- InGaZnO4 (P2/m), Hf on In's site next to a vacancy of Ga, with its cations ordered, on the In site with 6 O neighbours at a mean 2.19 Å, net spin 1 μB at charge +1 and 2 μB at charge 0, in a metastable form at charge +1: HSE06 + one-dimensional multiphonon theory (remark: may be a broken-symmetry spin state; one charge is never the lowest (negative U); from an extrapolated curve; such values missed their lab check badly, and real capture can be far faster) direct nonradiative multiphonon hole capture cross section at T = 300 K, initial charge state 0 2.8e-15 cm², direct nonradiative multiphonon hole capture cross section at T = 150 K, initial charge state 0 2.2e-15 cm², direct nonradiative multiphonon hole capture cross section at T = 450 K, initial charge state 0 3.1e-15 cm², direct multiphonon rate coefficient for hole capture at T = 300 K into the defect with initial charge q = 0 2.3e-08 cm³/s, thermal activation energy of σ$_p$ near 300 K, hole capture by the defect in charge state 0 0.01 eV
- zirconium disilicide (Cmcm), one Ar atom captured by the Zr monovacancy, Ar with 10 Si in its coordination shell, energy to create the vacancy included, uptake from Ar gas, Zr removed to a pure Zr reservoir: r²SCAN+rVV10 on rescaled r²SCAN geometries (remark: not checked against measurements) E$_{sol}$ (no ZPE) 8.37 eV, ΔE$_{sol}$ (with r2SCAN ZPE correction) 8.41 eV
- amorphous In-Zn mixed oxide with a molar In-to-Zn ratio of 1:5, Zn atom (bonded to 4 O; 3.73 Å from the defect) at an O vacancy holding one H (charge -1; as H on metal; the missing O was bonded to 1 In and 3 Zn; nearest metals Zn at 1.8 Å, Zn at 2.0 Å, Zn at 2.2 Å, In at 2.7 Å and Zn at 3.0 Å): r2SCAN (remark: not checked against measurements; a learned potential made the glass; it may ionize in a larger cell; metals trap two of the electrons, and in HSE06 such forms are almost never as stable as charge +1; includes a lasting rearrangement of the glass; without the cell's charged background, about 0.2 eV higher per unit of positive charge; with the core hole its sign may differ) Zn 1s binding energy shift without final-state effects, relative to the Zn average in the defect-free film -0.14 eV, initial-state chemical shift of the Zn 1s XPS binding energy from the same atom's defect-free value -0.02 eV
- amorphous mixed oxide of indium, gallium and zinc in the atomic proportions 10:1:1, In atom (bonded to 6 O at 2.14 to 2.25 Å), pristine, quenched model 5: LAK on r²SCAN geometries (remark: such values missed their lab check, which had only other elements; a learned potential made the glass) ¹¹⁵In quadrupole coupling C_Q (eQV_zz/h) 73 MHz
- molybdenum (Im$\bar{3}$m), Pt impurity on the (110) surface, unreconstructed vicinal (5 4 $\bar{1}$) surface, steps along [1$\bar{1}$1], terrace width 11.5 Å, one Pt per 8.1 Å of step length, Pt adatom at a terrace site: PBEsol (remark: converged only to about 0.04 eV) WF shift vs. the pristine surface -0.09 eV
- hafnon (hafnium silicate), Y-Al pair (Y$_{\mathrm{Hf}}$–Al$_{\mathrm{Si}}$), charge -1, spin 1/2, about Cs symmetry, nucleus: Hf with 8 O at 2.11 to 2.27 Å, 4.27 Å from the atom with the most spin: r²SCAN on HSE06 geometries net unpaired spin inside the atomic Voronoi polyhedron 0.000 electrons
- H-covered Ru(0001) (θ = 1 ML, fcc sites), Cl atom (bonded to P; one of 3 alike) of intact adsorbed PCl3, adsorbed at a surface density of 0.99 × 10¹⁴ per cm²: r²SCAN ΔSCF on r²SCAN+rVV10 geometries (remark: not checked against measurements) BE(Cl 2p3/2) + Φ(adsorbate-free surface) − BE(Cl 2p3/2, Cl bonded to P in PCl$_3$ gas) -1.99 eV, Cl 2p3/2 BE shift, initial-state part (adsorbate-free surface WF added, reference: Cl bonded to P in gas-phase PCl$_3$) 0.39 eV, Cl 2p3/2 BE shift due to final-state effects, referenced to Cl bound to P in PCl$_3$ vapor (WF of the adsorbate-free surface added to the BE) -2.38 eV
- wurtzite AlN (P63mc), Zn on Al's site next to a vacancy of Al, net spin 2 μB at charge -2 and 1 μB at charge -3, in a metastable form at charge -3: DD-r²SCAN (remark: the pair isn't bound at some charges; such values missed their lab check) vertical emission energy for radiative electron capture at charge state -2 2.27 eV, optical ionization energy (vertical) for electron detrapping from charge -3 3.91 eV, vertical emission energy for radiative hole capture at charge state -3 2.73 eV, E$_{abs}$ for hole photoemission to the valence band from q = -2 (vertical) 4.38 eV
- corundum (alumina), Ir-on-Al substitution (Ir$_{\mathrm{Al}}$), charge -2, spin 1, about C3 symmetry, nucleus: Al with 6 O at 1.91 to 1.93 Å, 2.7 Å from the atom with the most spin: r²SCAN on HSE06 geometries (remark: this charge is never the stable one) ²⁷Al quadrupolar coupling constant 1.57 MHz, net unpaired spin inside the atomic Voronoi polyhedron -0.004 electrons
- amorphous mixed oxide of indium, gallium and zinc in the atomic proportions 1:4:1, O atom (bonded to 1 In and 2 Ga; to 1 In and 3 Ga without the defect; 2.12 Å from the defect) at an O vacancy holding one H (charge +1; as H on metal; the missing O was bonded to 1 In, 1 Ga and 2 Zn; nearest metals Zn at 1.9 Å, Zn at 1.9 Å, In at 2.2 Å, Ga at 2.5 Å and Ga at 3.6 Å): HSE06 on r²SCAN geometries (remark: such values missed their lab check; a learned potential made the glass) ¹⁷O quadrupole coupling constant (C_Q) 5.52 MHz
- thermally activated (plasma-free) ALD of Mo$_5$Si$_3$ on Mo$_5$Si$_3$(110) with Si termination, half-cycles in the order MoOCl$_4$, SiH$_3$CH$_3$, doses: 10 Pa for 2 s then 100 Pa for 10 s, with 5 s purges: a mean-field microkinetic model on RPBE//rev-vdW-DF2 (worse than guessing on published processes) (remark: this model missed its lab check; some by-products' volatility is assumed; saturation is unsure, as dense layers rebuild the surface; no growth of Mo5Si3, with solid C favoured; that may be false, as this functional puts deposition too far uphill; not yet steady) net GPC (Mo, 400 °C) 0.00 atoms/nm², net GPC (Si, 400 °C) 0.00 atoms/nm²
- ditantalum nitride (P$\bar{3}$1m), vacancy-assisted Y migration, substituting for Ta, as a complex with a vacant Ta site: r2SCAN net atomic charge of Y from Bader analysis, lowest-energy state 1.48 e, magnetic moment of Y in the lowest-energy state 0 μ_B, defect relaxation volume in the ground state 2.7 Å³, minimum Y-N distance in the ground state 2.27 Å